DFT results

Task: estimate the optB88-vdW result for NiAs-type CuSn ([0001], [112̄0] shear strain component = +3%).
Answer: lowest optical phonon frequency at Γ (imaginary shown as negative) 89.07 1/cm